Calculated properties

| formula | space group | system | method | remark | result |
|---|---|---|---|---|---|
| zinc-blende Si0.5Ge0.5 | F-43m | P-for-Si substitution adjacent to a Si vacancy defect, an ordered alloy, net spin 1 μB at charge 0 and 2 μB at charge -1 | r²SCAN | the spin is unsure; the same atoms are lower as another defect; from an extrapolated curve; such barriers missed their lab check, and real ones can be far lower | classical capture barrier from the configuration-coordinate curves (electron capture at charge 0) 0.46 eV; classical capture barrier from the configuration-coordinate curves (hole capture at charge -1) 0.58 eV |
| a-In-Si-O (In:Si = 14:1) containing an H_i defect | - | 152-atom sample no. 6, Fermi level at the conduction band minimum, against ½H2 | HSE06 (relaxed in HSE06) | a learned potential made the glass; the activation energy is too high, to judge by measurements on In-Ga-Zn oxides | lowest formation energy plus long-range migration barrier (charge +1) -0.20 eV |
| HCOOH(ads) → CHOH(ads) + O(ads) on acetylacetonate-covered Ir(111) (3.1 ligands/nm²) | - | 1.61 nm² cell, acac: acetylacetonate | r2SCAN+rVV10//rev-vdW-DF2 | the same calculation in rev-vdW-DF2 missed its lab check on clean surfaces' barriers; the layer rearranges into a lower form than its reference; the layer has a lower arrangement that the search missed; counts from the reactant's rearranged layer; the top may be too high, as its layer is in a higher form than the reactant's; the search may have missed a lower arrangement of the layer | activation barrier from the adsorbed reactant 1.56 eV; reverse activation barrier from the separately adsorbed products 0.60 eV |
| chlorinated α-Al2O3(0001) (terminal Cl: 5.1 per nm², bridging OH: 5.1 per nm²) | - | reaction O-H* + Zr(NMe2)4 → O-Zr(NMe2)3* + HNMe2 (first ligand exchange), 1.37 nm² cell | r2SCAN+rVV10 | this method missed its lab check on barriers; a higher saddle may lie on the way; a lower path may exist | activation barrier (from an intermediate) 3.55 eV; transition-state energy (relative to the separated reactants) 0.90 eV; reverse barrier (from an intermediate) 2.81 eV |